Simulation summary

formula	space group	method	result
IrCu₇	Pmmm	DFT (PBEsol)	density 11.25 g/cm³; mean distance to the nearest neighbour 2.502 Å; mean distance from Ir to its 12 nearest neighbours 2.595 Å
Sr₃CaMgIn₃	R3m	r2SCAN meta-GGA	density 4.268 g/cm³; mean distance to the nearest neighbour 3.437 Å; lattice constant a 5.692 Å; lattice constant c 27.94 Å; mean distance from Sr to its 8 nearest neighbours 3.489 Å; mean distance from Ca to its 8 nearest neighbours 3.490 Å
ordered Ga₀.₅Al₀.₅P₀.₂₅Sb₀.₇₅	Pmm2	r2SCAN meta-GGA	density 4.573 g/cm³; mean distance to the nearest neighbour 2.519 Å; lattice constant a 4.235 Å; lattice constant b 8.480 Å; lattice constant c 5.961 Å; mean distance from Sb to its 4 nearest neighbours 2.648 Å
Ti₂W₂Co₂NiPt	Cmmm	r2SCAN meta-GGA	density 12.85 g/cm³; mean distance to the nearest neighbour 2.583 Å; mean distance from Pt to its 12 nearest neighbours 2.707 Å; mean distance from Ni to its 12 nearest neighbours 2.640 Å